DFT results

Task: estimate the DFT (r2SCAN) result for Ba2Au6GaSi2 (R-3m).
Answer: DOS(E$_{F}$) 0.35 per eV per atom

Task: estimate the r²SCAN+U result for double perovskite TaCrSr$_{2}$O$_{6}$.
Answer: abs(m$_{spin}$) on Cr (SOC) 2.37 μ_B

Q: What does DFT (r2SCAN) give for tetragonal AlAu$_{5}$Mg$_{4}$ (P4/mmm, no. 123)?
A: The average Bader volume per Mg atom is 5.7 Å3, the average Bader volume per Au atom is 28.4 Å3 and the average Bader volume per Al atom is 7.2 Å3.

Task: estimate the r²SCAN+rVV10 result for monoclinic AuAgRb$_{4}$As$_{2}$ (C2/m, no. 12).
Answer: energy separation ΔE to the next valence band 0.39 eV